Computed values

When a (10-13) grain boundary in Ru is calculated with DFT-r2SCAN, the grain boundary energy per unit area is 0.793 J/m², the excess volume is 0.124 Å and the resistance-area product is 0.318 fΩ m².
When the Cu Σ17(530) grain boundary is calculated with r2SCAN (VASP, on a learned potential's structure, cutoff ev: 450, mesh ang: 45), the grain boundary energy per unit area is 0.94 J/m².
We ran r2SCAN (VASP, on a learned potential's structure, cutoff ev: 450, mesh ang: 45, semicore: True) on the Σ9(221) interface in a bicrystal of molybdenum and found that its grain boundary energy per unit area is 2.297 J/m².